Computed values

[transition-state theory on ωB97M(2)//PBE0-D3(BJ)] gas-phase reaction Pb(NEt2)4 → Pb(NHEt)(NEt2)3 + C2H4 (remark: not checked against measurements): log10 k_uni (s⁻¹) in the high-pressure limit at 200 °C = -13.4, log10 k_uni (s⁻¹) in the high-pressure limit at 300 °C = -8.7, log10 k_uni (s⁻¹) in the high-pressure limit at 400 °C = -5.4
[transition-state theory on ωB97M(2)//PBE0-D3(BJ)] the gas-phase reaction TiCl3(NHiPr) → TiCl3(NH2) + propene (remark: not checked against measurements): log10 k_uni (s⁻¹) in the high-pressure limit at 200 °C = -15.6, log10 k_uni (s⁻¹) in the high-pressure limit at 300 °C = -10.4, log10 k_uni (s⁻¹) in the high-pressure limit at 400 °C = -6.7